DFT results

B2GaInN5Sc (No. 8) by r2SCAN => lowest zone-centre optic mode frequency (negative when imaginary) -274.6 1/cm, average electronic part of the relative permittivity 6.562, isotropically averaged refractive index n(λ → ∞) 2.562
I6SnSr2 (No. 12), +3% biaxial strain in the (001) plane, other dimensions held by rVV10 => lowest zone-centre optic mode frequency (negative when imaginary) 16.78 1/cm
Al6AsP5 (No. 115) by PET-OMAD-S (machine-learned potential) => lowest zone-centre optic mode frequency (negative when imaginary) 73.97 1/cm, lattice thermal conductivity at 300 K, averaged over x, y and z 41.29 W m⁻¹ K⁻¹, lattice thermal conductivity κ_⊥ (normal to c) at 300 K 46.60 W m⁻¹ K⁻¹, c-axis phonon thermal conductivity κ_ph at T = 300 K 30.68 W m⁻¹ K⁻¹, isotropic average of the lattice thermal conductivity tensor at 300 K in the absence of isotopic disorder 41.29 W m⁻¹ K⁻¹
Hf2NTiV (No. 123) by PBEsol => lowest zone-centre optic mode frequency (negative when imaginary) 118.4 1/cm
HfN2STi (No. 107), +0.5% biaxial strain in the (001) plane by r2SCAN => lowest zone-centre optic mode frequency (negative when imaginary) 65.01 1/cm
O4SbSc (No. 65), on the lattice of ScBiO4 by PBEsol => lowest zone-centre optic mode frequency (negative when imaginary) 155.8 1/cm
InGaO3 (Pcca) by r2SCAN => lowest zone-centre optic mode frequency (negative when imaginary) 81.20 1/cm, average electronic part of the relative permittivity 4.192, isotropically averaged refractive index n(λ → ∞) 2.047
Ba2H2S (No. 139) by N12 => lowest zone-centre optic mode frequency (negative when imaginary) 66.81 1/cm
Co2IrNb (No. 123), +1.6% biaxial strain in the (110) plane, other dimensions held by r2SCAN => lowest zone-centre optic mode frequency (negative when imaginary) 140.7 1/cm, EPC constant λ 0.225, electron mean free path at 300 K 11.62 nm
Ag5Ir2 (No. 12) by r2SCAN => lowest zone-centre optic mode frequency (negative when imaginary) 70.73 1/cm
Be3CdS3Se (No. 25), +1.5% uniaxial strain along [100] by MACE-MPA-0 (machine-learned potential) => lowest zone-centre optic mode frequency (negative when imaginary) 68.63 1/cm
KSTl (No. 156) by PBEsol => lowest zone-centre optic mode frequency (negative when imaginary) 88.15 1/cm, average electronic part of the relative permittivity 5.764, isotropically averaged refractive index n(λ → ∞) 2.401
ordered Si0.75Ge0.25 (No. 12) by r2SCAN => lowest zone-centre optic mode frequency (negative when imaginary) 92.38 1/cm
palladium diselenide (No. 164), on the lattice of PdTe2 by r²SCAN+rVV10 => lowest zone-centre optic mode frequency (negative when imaginary) 118.8 1/cm
ordered ZnS0.5Te0.5 (No. 156), +2.4% biaxial strain in the (11-20) plane, other dimensions held by Stillinger-Weber (force field) => lowest zone-centre optic mode frequency (negative when imaginary) 26.63 1/cm
Ir2NiAu2 (R-3m), on the lattice of Ir2Cu2Ni by PBEsol => lowest zone-centre optic mode frequency (negative when imaginary) 73.84 1/cm